We ran r2SCAN on CoCu8 (I4/mmm, No. 139) and found that its crystal density is 9.118 g/cm^3, its average nearest-neighbor distance is 2.529 angstrom, its lattice constant a is 7.590 angstrom, its unit-cell parameter c is 3.587 angstrom and its average nearest-neighbor distance at the 12-coordinate Cu site is 2.532 angstrom. When GaAl2N3 (Imm2) is calculated with r2SCAN, the crystal density is 4.270 g/cm^3, the average nearest-neighbor distance is 1.896 angstrom, the lattice constant a is 3.122 angstrom, the lattice parameter b is 9.364 angstrom, the unit-cell parameter c is 4.409 angstrom and the average nearest-neighbor distance at the 4-coordinate N site is 1.911 angstrom. When Y4Hf3ZrAs4 (C2/m) is calculated with r2SCAN, the crystal density is 8.086 g/cm^3, the average nearest-neighbor distance is 2.915 angstrom, the lattice constant a is 5.759 angstrom, the lattice parameter b is 15.88 angstrom, the unit-cell parameter c is 5.758 angstrom and the β (conventional cell) is 90.35 degrees. We ran r2SCAN on Pd5In (P4/mmm, No. 123) and found that its crystal density is 11.36 g/cm^3, its average nearest-neighbor distance is 2.737 angstrom, its lattice constant a is 3.295 angstrom, its unit-cell parameter c is 8.712 angstrom and its average nearest-neighbor distance at the 10-coordinate Pd site is 2.773 angstrom. We ran r2SCAN on BaSn2Te3 (P-3m1, No. 164) and found that its crystal density is 5.778 g/cm^3, its average nearest-neighbor distance is 3.275 angstrom, its lattice constant a is 4.665 angstrom, its unit-cell parameter c is 11.55 angstrom and its average nearest-neighbor distance at the 6-coordinate Ba site is 3.468 angstrom. When BaLaAg2Zn2 (P-3m1, No. 164) is calculated with r2SCAN, the crystal density is 6.534 g/cm^3, the average nearest-neighbor distance is 2.950 angstrom, the lattice constant a is 4.710 angstrom, the unit-cell parameter c is 8.237 angstrom and the average nearest-neighbor distance at the 3-coordinate Ag site is 2.719 angstrom. When Li2In2SeS3 (C2, No. 5) is calculated with r2SCAN, the crystal density is 3.674 g/cm^3, the average nearest-neighbor distance is 2.463 angstrom, the lattice constant a is 12.72 angstrom, the lattice parameter b is 5.746 angstrom, the unit-cell parameter c is 5.808 angstrom and the β (conventional cell) is 116.9 degrees. When Ru2Ni4AlGe5 (I4/mmm) is calculated with r2SCAN, the crystal density is 8.992 g/cm^3, the average nearest-neighbor distance is 2.525 angstrom, the lattice constant a is 4.230 angstrom, the unit-cell parameter c is 17.07 angstrom, the average distance between Al and its 14 nearest neighbours is 2.688 angstrom and the average distance between Ge and its 14 nearest neighbours is 2.724 angstrom. When CdZn2As2 (R-3m) is calculated with r²SCAN+rVV10, the crystal density is 6.115 g/cm^3, the average nearest-neighbor distance is 2.519 angstrom, the lattice constant a is 4.045 angstrom, the unit-cell parameter c is 22.59 angstrom and the average nearest-neighbor distance at the 3-coordinate Zn site is 2.407 angstrom. We ran r²SCAN+D3(BJ) on PdTeBr2 (P21/m, No. 11) and found that its crystal density is 6.221 g/cm^3, its average nearest-neighbor distance is 2.674 angstrom, its lattice constant a is 6.824 angstrom, its lattice parameter b is 3.881 angstrom, its unit-cell parameter c is 8.507 angstrom and its β (conventional cell) is 111.1 degrees. We ran HSE06 on Ca6Se4S (C2, No. 5) and found that its crystal density is 3.230 g/cm^3, its average nearest-neighbor distance is 2.902 angstrom, its lattice constant a is 7.174 angstrom, its lattice parameter b is 12.45 angstrom, its unit-cell parameter c is 7.178 angstrom and its β (conventional cell) is 109.3 degrees. When MoWRh4Cu2 (Cmmm) is calculated with r2SCAN, the crystal density is 12.48 g/cm^3, the average nearest-neighbor distance is 2.654 angstrom, the lattice constant a is 5.479 angstrom, the lattice parameter b is 7.259 angstrom, the unit-cell parameter c is 5.479 angstrom and the average distance between W and its 12 nearest neighbours is 2.682 angstrom. When LiNbPtHg (F-43m, No. 216) is calculated with r2SCAN, the crystal density is 12.78 g/cm^3, the average nearest-neighbor distance is 2.755 angstrom, the lattice constant a is 6.362 angstrom and the average nearest-neighbor distance at the 8-coordinate Hg site is 2.755 angstrom. We ran r2SCAN on GaB2NSb2 (P3m1, No. 156) and found that its crystal density is 5.921 g/cm^3, its average nearest-neighbor distance is 1.992 angstrom, its lattice constant a is 3.579 angstrom, its unit-cell parameter c is 8.821 angstrom and its mean first-shell distance at the Sb site is 2.245 angstrom. When ordered In0.8Al0.2P (Imm2, No. 44) is calculated with r2SCAN, the crystal density is 4.329 g/cm^3, the average nearest-neighbor distance is 2.480 angstrom, the lattice constant a is 4.111 angstrom, the lattice parameter b is 20.58 angstrom, the unit-cell parameter c is 5.814 angstrom and the average nearest-neighbor distance at the 4-coordinate P site is 2.520 angstrom. When Cd4ZnS3Te2 (R3m, No. 160) is calculated with r2SCAN, the crystal density is 5.170 g/cm^3, the average nearest-neighbor distance is 2.563 angstrom, the lattice constant a is 4.269 angstrom, the unit-cell parameter c is 52.91 angstrom and the average nearest-neighbor distance at the 4-coordinate Zn site is 2.481 angstrom.